Ca₃Ir₂Si₄ (No. 12), Sr_Ca (8-fold site), 1 in every 9 substituted by DFT (LDA) (remark: doubtful: it includes the strain energy of another functional's geometry) -> substitution energy E_sub 0.00 eV
Y₃Pd₂Ga (No. 123), La_Y (8-fold site), 1 in every 12 substituted by hybrid DFT (HSE06) -> density of states within about 0.4 eV of the Fermi energy 0.483 states/eV per atom
Sr2Au4InSn3 (P-4m2) by DFT (r2SCAN) -> lattice parameter along the a axis 4.693 Å, c-axis lattice parameter 11.34 Å
MoPd₂ (No. 166), (0001) surface, film thickness 6.7 Å by DFT (PBEsol) -> work function Φ 4.33 eV
Rh7Ni2 (P-31m), (10-10) surface, 7.9 Å film by hybrid DFT (HSE06) -> total magnetic moment per atom 1.28 μ_B/atom
Ti₆CuTe₂ (No. 189) by DFT (PBEsol) -> ΔEf -0.41 eV/atom
Pd₃Au₂Al (No. 65), (010) surface, film thickness 18.6 Å by OFR2 (remark: doubtful: it includes the strain energy of another functional's geometry) -> surface formation energy 1.59 J/m²
BaZn₃Ga (No. 107), neutral Znᵢ, relative to the pure elements, supercell of 25 atoms by r2SCAN+SOC (remark: doubtful: it includes the strain energy of another functional's geometry) -> defect formation energy 0.92 eV
CoPt4Ni4 (I4/mmm) by DFT (r2SCAN) -> total magnetic moment per atom 0.76 μ_B/atom
Hf₂FePtSb₂ (No. 122) by hybrid DFT (HSE06) -> GH 80.75 GPa, Hill-averaged Young's modulus 207.1 GPa, second-order elastic constant C11 267.6 GPa, second-order elastic constant C12 107.7 GPa, second-order elastic constant C13 100.4 GPa, second-order elastic constant C33 273.7 GPa
BeTl₂GeTe₄ (No. 121), (001) surface, film thickness 9.8 Å by hybrid DFT (HSE06) -> electron affinity χ 4.42 eV
SrPdAl3, (100) film, about 13 Å thick, with Ga for the outermost Al by HISS -> work function Φ 3.86 eV